Computed values

Compound  Symmetry  System  Functional  Result
monoclinic Ni3Pt2Ag  #8  -  GGA-PBEsol  density of states within about 0.2 eV of the Fermi level 1.479 states/eV per atom; spin polarisation near the Fermi level -66.40 %; largest spin moment on one atom 0.713 μB
orthorhombic FeCo4Pd2Pt3  #25  -  PBEsol+DMFT  theoretical band gap 0.00 eV
CTe2  P42/mnm  -  TM  mean electron effective mass 0.65 m_e
tetragonal TiAg2Al5  #139  -  GGA-PBEsol  lowest optical phonon at the zone centre (negative if imaginary) 86.70 cm⁻¹
CrGe2  P6222  -  TASK  hole mass (harmonic mean over directions) 1.332 m_e
tetragonal BaTa4S6  #123  -  r²SCAN  bulk modulus 108 GPa
cubic MgZnCo4S8  #216  -3% biaxial strain in the (111) plane  evGW@r²SCAN  theoretical smallest direct gap 1.697 eV
monoclinic Sb5BP6  #12  -  GGA-PBEsol  density 5.315 g/cm³; mean distance to the nearest neighbour 2.428 Å; lattice constant a 22.03 Å; lattice constant b 3.876 Å; lattice constant c 6.128 Å; β of the conventional cell 105.9 °